## Nb5Ga4 (#193), r2SCAN structure
HSE06 hybrid DFT results
v_F (Fermi-surface average): 4.40 ×10⁵ m/s